DFT results

Compound & Symmetry & Case & Theory & Remark & Result & experiment \\
\hline
MgZr$_2$Rh & P4mm, #99 & +1% uniaxial strain parallel to [110] & MS-B86bl & - & average volume per atom 20 Å³ per atom & - \\
K$_2$PbBi$_2$ & Ibam, #72 & - & rev-vdW-DF2 & - & average volume per atom 44 Å³ per atom & - \\
ZrSSe & P3m1, #156 & - & DFT-LDA & - & average volume per atom 22 Å³ per atom & - \\
PoS2 & P-1 & - & PET-MAD-S 1.6+D3(BJ) (machine-learned potential) & - & highest Γ-point phonon frequency of the simulation cell 418.3 cm-1 & - \\
GeSi$_4$C$_5$ & Cm, #8 & - & PET-OMat-S (machine-learned potential) & without LO-TO splitting & highest-frequency Γ mode without LO–TO splitting 923 cm-1 & - \\
GaB$_2$P$_2$Sb & P3m1, #156 & - & DFT (PBEsol) & - & E$_{form}$ 0.0 eV per atom & - \\
rock-salt GaP & Fm-3m & - & DFT (r2SCAN) & - & E$_{form}$ 0.0 eV per atom & GaP (F-43m): formation enthalpy = -103.8 kJ/mol, or -0.5379 eV/atom (from red phosphorus) \\
BaTiAsPS$_8$ & P3, #143 & - & PET-OMAD-S+D3(BJ) (machine-learned potential) & - & θ$_D$ from elastic constants 342.9 K & - \\